SiO2(101) (α-cristobalite, NH2 coverage 4.9 nm⁻²), reaction aniline → NHPh* + H* (by N-H scission, opening one of the surface's Si-O bonds), lateral cell area: 1.63 nm² | HSE06-D3(BJ)//r2SCAN+rVV10 (remark: r2SCAN+rVV10 missed its lab check on barriers; the slab has a lower form; the surface is metastable, as it has a lower form) | ΔE‡ (from the adsorbed state) 2.23 eV | ETS − E(separated reactants) 1.45 eV
hydrogen-covered silicon (110) surface, reaction Si3H8(g) + H* → Si2H5* + SiH4(g) (exchange with a surface group; the molecule's Si atom gives one of its own H atoms to the leaving group, and takes the surface's) at a surface Si atom, 1.25 nm² slab cell | ωB97M-V//r2SCAN+rVV10 (remark: not checked against measurements) | transition-state energy relative to the adsorbed state 1.73 eV | saddle-point energy relative to the separated reactants 1.31 eV | reverse barrier from the adsorbed products 1.80 eV | energetic span δE, max(Ej − Ei) with state j after state i, desorption included 1.73 eV